Simulation summary

With MACE-MPA-0 (machine-learned potential), we obtain for the (100) face of manganese cobalt germanide (MnCoGe2) [C2/m] (5.5 Å thick film) a surface energy per unit area of 1.47 J m⁻². With PBEsol, we obtain for the (100) surface of Si3CGe2 [I-4m2] (5.4 Å film) an average nearest-neighbor distance ⟨dNN⟩ of 2.169 Å, a film thickness (nucleus to nucleus) of 4.719 Å and a minimum nearest-neighbour distance of 1.876 Å. With PET-OMat-S (machine-learned potential), we obtain for AsGa4Sb3 [P-43m] an E_form of -0.17 eV atom⁻¹. With PBE, we obtain for Ge-site vanadium (site 2 of 3) in Ge3N8Si3 [Cc] (site fraction 1/6) a substitutional energy of -0.79 eV.